DFT results

Formula & Space group & System & Theory & Remark & Electron effective mass [electron masses] \\
\hline
ordered Sc$_{0.5}$In$_{0.5}$N & P4/nmm, #129 & periodic 2/2 multilayer & DFT (LDA) & doubtful: the gap is so narrow that the bands may be inverted & 0.28 \\
Ba$_2$ZnN$_2$ & I4/mmm, #139 & - & TPSS & - & 0.80 \\